Calculated properties

Formula & Space group & Case & Method & Remark & Result \\
\hline
zinc-blende BP & F-43m & Zr on B's site, charge +1, Zr relaxed off the site & r2SCAN meta-GGA & - & Zr self-force constant along the softest principal axis 10.6 eV/Å²; middle eigenvalue of the on-site force-constant matrix of Zr 29.6 eV/Å²; largest eigenvalue of the on-site force-constant matrix of Zr 29.6 eV/Å² \\
corundum-type Ga$_2$O$_3$ & - & gallium-site zirconium, charge +1 & r2SCAN meta-GGA & - & Zr self-force constant along the softest principal axis 21.9 eV/Å²; middle eigenvalue of the on-site force-constant matrix of Zr 28.0 eV/Å²; largest eigenvalue of the on-site force-constant matrix of Zr 28.0 eV/Å² \\
ZnInGaO4 & R3m & Zr on Zn's site, ordered model, charge +2 & r2SCAN meta-GGA & - & Zr self-force constant along the softest principal axis 28.6 eV/Å²; middle eigenvalue of the on-site force-constant matrix of Zr 29.0 eV/Å²; largest eigenvalue of the on-site force-constant matrix of Zr 29.0 eV/Å² \\
bixbyite In2O3 & Ia-3 & Zr on In's site, C2-symmetric In site, charge +1 & HSE06 hybrid DFT & - & Zr self-force constant along the softest principal axis 21.2 eV/Å²; middle eigenvalue of the on-site force-constant matrix of Zr 23.0 eV/Å²; largest eigenvalue of the on-site force-constant matrix of Zr 23.2 eV/Å² \\
wurtzite ZnO & P63mc & Zr on Zn's site, charge +2 & HSE06 hybrid DFT & - & Zr self-force constant along the softest principal axis 25.6 eV/Å²; middle eigenvalue of the on-site force-constant matrix of Zr 31.8 eV/Å²; largest eigenvalue of the on-site force-constant matrix of Zr 31.8 eV/Å² \\
MgO & - & magnesium-site zirconium, charge +2 & r2SCAN meta-GGA & - & isotropic on-site force constant of Zr 28.2 eV/Å² \\
monoclinic ZrO$_2$ & - & - & DFT (PBEsol) & - & Zr self-force constant along the softest principal axis 21.0 eV/Å²; middle eigenvalue of the on-site force-constant matrix of Zr 22.5 eV/Å²; largest eigenvalue of the on-site force-constant matrix of Zr 22.7 eV/Å² \\
BN & F$\bar{4}$3m, cubic & boron-site zirconium, charge +1 & HSE06 hybrid DFT & from a small supercell, whose images affect the defect strongly & isotropic on-site force constant of Zr 42.0 eV/Å² \\